Calculated properties

Crystal & Space group & System & Theory & Remark & Result \\
\hline
TaMnRh$_2$ & P4/mmm & - & DFT-LDA & - & magnetic moment per atom 0.5 μB/atom \\
ordered Ag$_2$PdGa$_{0.5}$Al$_{0.5}$ & P-6m2 & - & SevenNet-l3i5 (machine-learned potential) & without LO-TO splitting & highest Γ-point phonon frequency 311 1/cm \\
VS$_2$ & Pa-3 & fixed MnS$_2$ cell & r²SCAN+rVV10 & - & maximum local spin moment 2.250 μ_B \\
CuIn$_2$ & Fm-3m & - & SevenNet-l3i5 (machine-learned potential) & - & formation energy per atom 0.0 eV atom⁻¹ \\
MgGeP$_2$O$_8$ & C2/m & - & DFT-LDA & doubtful & electron band mass 0.60 m_e \\
Cs$_2$SnCl$_2$I$_2$ & I4/mmm & -0.8% biaxial strain parallel to (100) & HSE06 hybrid DFT & - & lowest optical-branch frequency at the BZ center (negative for an imaginary mode) -79.33 1/cm \\
GaB$_4$N$_4$P & R3m & - & HSE06 hybrid DFT & - & calculated direct band gap 1.605 eV \\
InGa5Sb6 & R3 & +1% biaxial strain in the (0001) plane & r2SCAN meta-GGA & - & strain perpendicular to the (0001) plane -0.355 % \\
KCuC2 & P4/mmm & - & DFT (PBEsol) & - & elastic tensor component C$_{13}$ 0.58 GPa; elastic tensor component C$_{33}$ 357.8 GPa; elastic tensor component C$_{44}$ 2.26 GPa; Voigt-Reuss-Hill Poisson ratio ν$_{VRH}$ 0.284 \\
GeSn2Te3 & P-3m1 & - & DFT (PBEsol) & - & formation energy per atom -0.2 eV atom⁻¹ \\
CsK$_2$BiF$_6$ & R3 & at p = 3 GPa & DFT (PBEsol) & - & lowest optical-branch frequency at the BZ center (negative for an imaginary mode) 64.49 1/cm; mean electronic dielectric constant ε$_∞$ 2.404; long-wavelength index of refraction (isotropic average) 1.550; refractive index difference n$_e$ − n$_o$ -0.026 \\
LaMn$_2$AlGaB & P4mm & - & SevenNet-0 (machine-learned potential) & - & elastic tensor component C$_{44}$ 49.53 GPa; Voigt-Reuss-Hill Poisson ratio ν$_{VRH}$ 0.300; polycrystalline longitudinal sound velocity 5.614 km/s; transverse elastic wave velocity in the polycrystal 2.999 km/s; elastic Debye temperature θ$_D$ 396.7 K \\
MgAlInS$_4$ & P222 & - & vdW-DF & - & electron band mass 0.25 m_e \\
Pb4CGe3 & P-4m2 & - & HSEsol & - & calculated energy gap 0.0 eV \\
LaSc$_5$N$_6$ & P-3m1 & - & r²SCAN+SOC & doubtful: the gap is so narrow that the bands may be crossed or inverted & calculated energy gap 0.0 eV \\
Ca2Ru & Fm-3m & - & r2SCAN meta-GGA & - & formation energy per atom 0.5 eV atom⁻¹ \\